Calculations on the reaction Se-Se + CH3OH → Se-OCH3 + H-Se of one molecule with one Se-Se bond in amorphous GeSe2 (at one 2.35 Å bond picked as typical, with the attacked Se bonded to 1 Se and 1 Ge, and the leaving Se to 1 Se and 1 Ge at an angle of 97° to the bond, with the molecule beside it, before it reacts) with r2SCAN+rVV10 (remark: a learned potential made the glass) yield a net atomic charge on the attacked Se (Bader) of -0.22 e, a Bader charge of the leaving selenium of -0.22 e, an AIM charge on the oxygen atom from the reactant molecule of -1.19 e and an AIM charge on the hydrogen atom being transferred of 0.60 e.